| formula | system | method | remark | log10 k (Eyring, per bond, k in s⁻¹, 80 °C, 1 M preassociated etchant) | log10 k (Eyring, per bond, k in s⁻¹, 160 °C, 1 M preassociated etchant) |
|---|---|---|---|---|---|
| aqueous-phase Si–O bond cleavage of Si(NH2)(OH)2–OSiH3 (silicon oxynitride cluster) by HF alongside H3PO4 | 3 more waters included explicitly, 1 mol dm⁻³ etchant with its components already associated, proceeds associatively | ωB97M-V/C-PCM//B3LYP-D4 | this method missed its lab check; the change with temperature is unreliable; probably overstates the barrier, as another protonated group would leave first | 3.0 | 4.8 |